Simulation summary

CHNH2_ad → NH2_ad + CH_ad step on the Mo3Si(110) slab by non-spin-polarized r²SCAN+rVV10//rev-vdW-DF2 (remark: the same calculation in rev-vdW-DF2 missed its lab check; these minima needn't be the lowest) => forward energy barrier measured from the nearest reactant-side minimum along the reaction path 0.198 eV, transition-state energy relative to the local minimum just after it on the reaction path 1.652 eV
ScAl7N8 in Cm, #8, Ta_Sc defect, ordered alloy by r2SCAN (remark: the spin is unsure) => local magnetic moment on the Ta atom in charge state -1, within its PAW sphere 1.12 μB
amorphous InGaZnO4 with a low mass density of 5.53 g cm⁻³, O atom (neighbours Ga at 1.80 Å (which has 4 O), Zn at 1.99 Å (4 O), In at 2.17 Å (5 O)), undefected host, quenched structure no. 4, broadening width 1 eV, energies corrected to reproduce the experimental peak in ZnO by LAK with a full core hole on r²SCAN geometries (remark: such values missed their lab check; a learned potential made the glass) => O K-edge XANES onset energy at σ = 0.25 Mb 531.64 eV, center of mass of the O K-edge XAS spectrum between 528 and 548 eV 538.58 eV, O K-edge XAS peak position (1st of 3 peaks) 534.0 eV, O K-edge absorption peak energy (2nd of 3 peaks) 536.1 eV, energy of the 3rd of 3 absorption maxima at the oxygen K edge 538.3 eV
[Ni(HS)(H2O)5]⁺ in aqueous solution, octahedral, triplet; ligand, in any protonation state: sulfide by B3LYP-D4/C-PCM with no outer waters => d(O–H) of the most positively charged hydrogen 0.972 Å, ZPE correction 346.3 kJ mol⁻¹, coordination number of Ni 6
bare copper(111), reaction HfCp(NMe2)3 → C11H22HfN3* + H* (by C-H scission; HfCp(NMe2)3 = (cyclopentadienyl)tris(dimethylamido)hafnium) at a full inhibitor layer of butanethiol (bound by BuSH → C4H9S* + ½ H2; 6.1 per nm²), less one molecule per cell,, 1.48 nm² supercell, gas pressure 10 Pa by transition-state theory on r²SCAN+rVV10 (remark: not checked against measurements; a surface atom is drawn up, over an unknown barrier; an unconfirmed saddle; with estimated vibrations) => Arrhenius activation energy of the reaction from the adsorbed state at 250 °C 2.71 eV, log10 of the forward prefactor in s⁻¹ at 250 °C, with the adsorbed state as the initial state 12.7, log10 of the rate constant from the adsorbed state in s⁻¹ at 250 °C -13.4, log10 of the reaction probability at 250 °C -26.2
Σ7 (41-50) twin boundary in WC-type WC by PBEsol + SOC + Landauer transport (remark: the same calculation in r2SCAN missed its lab check on pure metals' clean boundaries) => specific resistance 7.55 fΩ m², 1 − T̄ (T̄ = mean electron transmission probability) 67.3 %, Landauer G/A 0.08912 ×10¹⁵ S/m²
the reaction CH3* + O* → CH2* + OH* on Ru(0001) by harmonic transition-state theory on r²SCAN+rVV10//rev-vdW-DF2 (remark: the same calculation in rev-vdW-DF2 missed its lab check on barriers) => log10 of the forward rate constant in s⁻¹ at 200 °C, per site at unit coverages -2.5, log10 of the forward rate constant in s⁻¹ at 300 °C, per site at unit coverages 0.2, log10 of the forward rate constant in s⁻¹ at 400 °C, per site at unit coverages 2.1, base-10 logarithm of the per-site reverse rate constant in s⁻¹ at 300 °C and unit coverages 4.6
amorphous Si3N4 with surface densities of 4.3 NH2 and 4.3 NH per nm², reaction [C2F3O2]* + Ru(tmm)(CO)3 → [C2F3O2]Ru(tmm)(CO)2* + CO (Ru(tmm)(CO)3 = tricarbonyl(trimethylenemethane)ruthenium) at a full inhibitor layer of CF3COOH (bound by CF3COOH + NH2* → C2O2F3* + NH3; 3.4 per nm²), less one molecule per cell,, 1.16 nm² supercell, gas pressure 10 Pa by transition-state theory on r²SCAN+rVV10 (remark: not checked against measurements; an unconfirmed saddle; its edge-sharing tetrahedra may be unusually reactive; one patch of a glass that a learned potential made; the slab has a lower form; with estimated vibrations) => log10 of the forward prefactor in s⁻¹ at 250 °C, with the adsorbed state as the initial state 13.5, log10 of the rate constant from the adsorbed state in s⁻¹ at 250 °C -4.7
clean (11-20)-oriented InN surface, reaction GaCH3(g) → GaCH3* (adsorption of a growth species), in-plane supercell area 1.40 nm² by r²SCAN+rVV10 (remark: not checked against measurements) => energy of adsorption (negative when energetically favourable) -2.76 eV
the aqueous cleavage of the Hf-O bond of Hf(OH)3-OZr(OH)3 (a cluster model of doped or mixed HfO2) by H2O2 (keeping its O-O bond), 3 further explicit waters, etchant at 1 mol/L, a path on which the metal first binds the new group by r²SCAN-D4/SMD//B3LYP-D4 (remark: this method missed its lab check; the change with temperature is unreliable; the metal has fewer neighbors than in many solids, so may react far more easily than its film; the metal may hold too few waters; ωB97M-V's barriers on metals are below measured ones; forms with a further bridge, which can be much lower, were left out) => log10 of the reaction rate per bond in 1/s from the Eyring equation at 80 °C with 1 M etchant 4.9
reaction Ir(EtCp)(cod)(g) + 81/2 N2O(g) → Ir(s) + 15 CO2(g) + 81/2 N2(g) + 21/2 H2O(g), cod: 1,5-cyclooctadiene by r²SCAN+rVV10//rev-vdW-DF2 (remark: this method missed its lab check, putting depositions too far uphill) => ΔE_el for the reaction -99.75 eV, free energy of reaction, ΔG_r, at 200 °C and a partial pressure of 1 bar for each gas -119.46 eV, free energy of reaction, ΔG_r, at 300 °C and a partial pressure of 1 bar for each gas -123.18 eV, free energy of reaction, ΔG_r, at 400 °C and a partial pressure of 1 bar for each gas -126.97 eV
the gas-phase dissociative electron attachment e⁻ + AlCl2(StBu) → AlCl2 + StBu⁻ by B2GP-PLYP-D3(BJ)//ωB97X-D3(BJ) (remark: not checked against measurements) => thermochemical threshold E_th(0 K) 1.85 eV
adsorbed F atom on GaAs(110) with every outermost Ga capped by one OH and every outermost As by one H, adsorbate surface density 0.74 × 10¹⁸ m⁻² by r²SCAN+rVV10 (remark: a self-trapped state could be lower; the gap nearly closes, so it's sensitive to the cell and method; the surface is metastable, as it has a lower form; at best metastable, as a reacted form is lower in r2SCAN+rVV10; a bond of the surface opens) => q_ads (Bader, net) -0.76 e, vacuum energy level shift on adsorption 0.46 eV, size of the Hirshfeld-partitioned spin moment on the adsorbed species 0.00 μB
alpha-GaN, H_i–P_N, in the q = -1 charge state by r2SCAN => average Bader charge of 3 N atoms 3.7 Å from the defect center -1.60 e, net Bader charge of one gallium atom located 4.4 Å from the centre of the defect 1.61 e
bare, unpassivated (-111) surface of the monoclinic polymorph of HfO2, O atom (in C5HF6O2; bonded to C, and to Hf of the surface; one of 2 alike) of reacted hexafluoroacetylacetone (enol) (split into C5HF6O2 (on Hf) and H (on O)), adsorbed at a surface density of 0.76 × 10¹⁴ per cm² by PBEsol ΔSCF on r²SCAN+rVV10 geometries (remark: its lab check passed, but had no case like this; other products may be lower; less sure, as electrons probably drifted into a level that the hole pulls down) => E_B(O 1s) (adsorbate-free surface E_vac = 0, calibrated to one experimental line) 537.42 eV, XPS chemical shift of O 1s from the substrate component 1.77 eV
amorphous WO3 with 4.1 OH per nm² (a model of tungsten's native oxide), tricarbonyl(trimethylenemethane)ruthenium adsorbed on a full inhibitor layer of acetic acid (bound by AcOH + OH* → C2H3O2* + H2O; 3.4 per nm²), 1.46 nm² cell by transition-state theory on HSE06-D3(BJ)//r²SCAN+rVV10 (remark: not checked against measurements; one patch of a glass that a learned potential made; with estimated vibrations) => E_a(molecular desorption, 250 °C) in the Arrhenius rate law 0.65 eV, common logarithm of k_des in s⁻¹ for the molecularly adsorbed species leaving intact at 150 °C 9.8, common logarithm of k_des in s⁻¹ for the molecularly adsorbed species leaving intact at 250 °C 11.3, common logarithm of k_des in s⁻¹ for the molecularly adsorbed species leaving intact at 350 °C 12.3
alpha-quartz SiO2 in P3221, Mg on Si's site, charge -1, spin 1/2, about C1 symmetry, nucleus: O with 2 Si at 1.61 to 1.62 Å, 2.58 Å from the atom with the most spin by HSE06 (remark: HSE06, which gave the structure, may spread the hole too far) => oxygen-17 hyperfine interaction tensor eigenvalue closest to zero 7.55 MHz, principal component of A(¹⁷O) with the second-largest magnitude 7.60 MHz, ¹⁷O A-tensor eigenvalue of largest magnitude -21.3 MHz, core correction A_1c to the ¹⁷O Fermi-contact hyperfine coupling 7.85 MHz
CH3C(O)CHCCH2(ads) → CH3C(O)CHCCH(ads) + H(ads) on IrAl(110) with mixed Al/Ir termination by rev-vdW-DF2 => transition-state C–H bond length for the bond being broken 1.49 Å, modulus of the imaginary harmonic frequency of the transition structure on a rigid slab 821 1/cm, net adsorbate charge at the transition state from Bader analysis -1.32 e, zero-point energy correction to the forward activation energy -0.14 eV
vdW stack of 6 MoS2 monolayers in AbA/BcB/CaC/AbA/BcB/CaC registry, stacking listed bottom to top, anions in uppercase by rev-vdW-DF2 with spin-orbit coupling (remark: not checked against measurements) => avg. ESP at layer 2 atoms minus avg. ESP at layer 1 atoms (bottom-up numbering) -53.0 mV, avg. ESP at layer 3 atoms minus avg. ESP at layer 2 atoms (bottom-up numbering) -63.1 mV, avg. ESP at layer 4 atoms minus avg. ESP at layer 3 atoms (bottom-up numbering) -63.3 mV, avg. ESP at layer 5 atoms minus avg. ESP at layer 4 atoms (bottom-up numbering) -63.4 mV, avg. ESP at layer 6 atoms minus avg. ESP at layer 5 atoms (bottom-up numbering) -71.5 mV
electron-impact ion-pair formation from gas-phase ZrOCl2 giving ZrOCl⁺ and Cl⁻ by B2GP-PLYP-D3(BJ)//ωB97X-D3(BJ) (remark: not checked against measurements) => thermochemical threshold E_th(0 K) 8.71 eV
the product complex of the gas-phase protolysis Ta((CH3)3CN)(N(CH3)2)3 + HCl → Ta((CH3)3CN)(N(CH3)2)2Cl + HN(CH3)2, singlet by ωB97M-V//ωB97X-D3(BJ) (remark: not checked against measurements) => ΔH(298 K) relative to separated reactants -156.0 kJ mol⁻¹
Si-doped Σ5 (310)[001] symmetric tilt grain boundary in bcc Mo, solute coverage 1.27 atoms/nm² by PBEsol (remark: the same calculation in r2SCAN missed its lab check) => segregation energy at the most favorable segregation site, referenced to the lowest-energy bulk Mo site (negative means segregation is favorable) -0.48 eV
diamond cubic Si in Fd-3m, Ga on Si's site next to interstitial C, net spin 0 μB at charge +1 and 1 μB at charge 0, in a metastable form at charge 0 by DD-r²SCAN (remark: it has rearranged away from the named sites; one vibration describes it poorly; such values missed their lab check) => Huang–Rhys S of the final charge state +1 after a vertical transition at the geometry of charge state 0 41, effective harmonic phonon energy of the q = +1 potential energy curve in the +1/0 configuration coordinate diagram 11 meV, effective harmonic phonon energy of the q = 0 potential energy curve in the +1/0 configuration coordinate diagram 11 meV, PL band width W(0 K) for hole capture by the 0 state 0.07 eV
amorphous In-Ga-Zn oxide (In:Ga:Zn = 10:1:1), O atom (of a hydroxyl; neighbours In at 2.08 Å (which has 5 O), In at 2.13 Å (6 O); H at 0.970 Å; 0.97 Å from the defect) at interstitial H (charge +1; as a hydroxyl; nearest metals In at 2.5 Å, In at 2.7 Å, Ga at 2.7 Å, In at 2.8 Å and In at 2.9 Å) by LAK ΔSCF on r²SCAN geometries (remark: a learned potential made the glass; includes a lasting rearrangement of the glass; without the cell's charged background, about 0.2 eV higher per unit of positive charge) => ΔE_B(O 1s) with respect to the pristine-film O average 1.57 eV
bare TiSi2 (001) substrate (C54 phase), surface Si atom (bonded to 3 Si and 4 Ti, and to N of the adsorbate; level with the adsorbate-free surface's top heavy atom) beside intact adsorbed benzotriazole, adsorbed at a surface density of 0.64 × 10¹⁴ per cm² by r²SCAN on r²SCAN+rVV10 geometries (remark: the thin slab distorts; the surface is metastable, as it has a lower form) => ground-state Bader charge of Si 0.16 e, net Bader charge of the core-ionized silicon atom, core-hole charge included -0.44 e
a-HfO2-coated a-SiO2, O atom (bonded to 3 Hf at 2.07 to 2.31 Å and 1 Ti at 2.67 Å; bonded to the added Ti; 1.6 Å into the amorphous HfO2 from the interface) at Ti on Hf's site (charge -4; spin moment 2 μB; at the interface) in a stack by HSE06 (remark: one small model of the interface; includes a wider rearrangement of the stack; atoms move off their sites) => ground-state O partial charge from intrinsic atomic orbitals -0.85 e
Si-N bond scission by aqueous NH3 in Si(NH2)3-N(SiH3)2 (a model cluster for Si3N4), 3 added explicit waters, c(etchant) = 1 mol/L, along the associative path by r²SCAN-D4/SMD//B3LYP-D4 (remark: this method missed its lab check; in ωB97M-V/SMD it lies below a neighboring minimum, so is no barrier from that side) => ΔG of TS2 vs. separated reactants (Si–N formation, 25 °C) 63.1 kJ mol⁻¹
CH2NH2* → CH2* + NH2* on the Si-terminated (10-11) surface of hexagonal MoSi2 by optB88-vdW//rev-vdW-DF2 (remark: not checked against measurements; the surface itself rearranges) => Δ_rE for separately adsorbed species -1.14 eV
Zn at the Cu/β-Si3N4 coincidence phase boundary, (111) plane of Cu against (0001) plane of β-Si3N4, most compressed Cu site substituted (one solute per 0.50 nm²), 9:1 commensurate cells, misorientation 0°, Si3N4 strains -0.3% and -0.3% by r2SCAN (remark: not checked against measurements; an idealized interface, with no sites tried inside the Si3N4) => impurity segregation energy with respect to the substitutional position in bulk Cu (negative = attractive) 0.03 eV
gas-phase dissociative ionization e⁻ + GeH2(tBu) → GeH2⁺ (as loosely held pieces) + tBu + 2 e⁻ by PBE0-D3(BJ)//ωB97X-D3(BJ) (remark: not checked against measurements) => thermochemical threshold E_th(0 K) 10.59 eV
gaseous GeF2I2, name: difluorodiiodogermane by B2GP-PLYP-D3(BJ)//ωB97X-D3(BJ) (remark: not checked against measurements; probably a little low, as the bonds to iodine come out too short) => EA (vertical) 1.02 eV, vertical electron detachment energy of the anion 3.28 eV
regular Hf-O bond near the interface of orthorhombic Hf0.5Zr0.5O2(100) on amorphous SiO2, 0.2 Å into the orthorhombic Hf0.5Zr0.5O2 from interface 1, total charge 0, reaction: Hf-O + H2 → Hf-H + H-O by RPBE (remark: one path at one site in one model; not checked against measurements) => initial-state energy relative to the isolated neutral site and gas-phase H2 0.10 eV, energy at the top of the minimum-energy path relative to the unreacted neutral site and isolated H2 2.68 eV, E_FS − E(site⁰) − E(H2, gas) 0.49 eV